crystal & symmetry & case & method & result \\
\hline
Ni7Fe & #123 & neutral Ni-site vacancy (site 3 of 3), calculated in a cell of 32 atoms & PBEsol+DMFT & max. long-lived d moment (PM state) 2.594 Bohr magnetons; highest instantaneous on-site magnetic moment of the d electrons 2.803 Bohr magnetons \\
Ca3Pd4Sn2 & C2/m & (010) surface, 6.8 Å film & r²SCAN+SOC & vacuum work function 3.63 eV \\
(100) Al3Ga2As3Sb2 surface & #44 & 4.1 Å slab & DFT (r2SCAN) & E_vac − E_VBM 5.12 eV \\
alpha-IrV & #65 & - & DFT (r2SCAN) & electronic density of states near the Fermi level (within about 0.4 eV) 0.627 states/eV per atom \\
Cr2Ta & #227 & Mo on the Ta site, doped with 25% molybdenum & HISS & electronic density of states near the Fermi level (within about 0.4 eV) 0.657 states/eV per atom \\
AlCo5 & #189 & - & DFT (r2SCAN) & electronic density of states near the Fermi level (within about 0.4 eV) 0.839 states/eV per atom; spin polarization near the Fermi level -62.96 %; maximum spin magnetic moment on a single atom 1.792 Bohr magnetons \\
FeZr3N & #63 & Ga on the Fe site, site fraction 1/6 & DFT (PBEsol) & substitutional energy -0.90 eV \\
Nb2Ta6CN3 & #10 & W on the Nb site, site fraction 1/4 & hybrid DFT (HSE06) & substitutional energy 1.45 eV \\
Ga2Au2Y & #139 & Zn on the Ga site, site fraction 1/10 & DFT (r2SCAN) & lattice parameter a 4.016 Å; length of lattice vector c 12.20 Å; average distance from the dopant site to its 8 nearest neighbors 2.721 Å; relative change in mean atomic volume -0.210 % \\
ScTa4Fe5 & P4/mmm & (110) surface, 4.3 Å film & hybrid DFT (HSE06) & total magnetic moment per atom 0.57 Bohr magnetons per atom \\
CdMg3O4 & #65 & Hg on the Cd site, site fraction 1/4 & hybrid DFT (HSE06) & theoretical largest gap near E_F 3.238 eV; theoretical E_LUMO − E_HOMO 3.238 eV \\
Zn2Pd5Mg & #139 & - & DFT (PBEsol) & bulk modulus B 157 GPa \\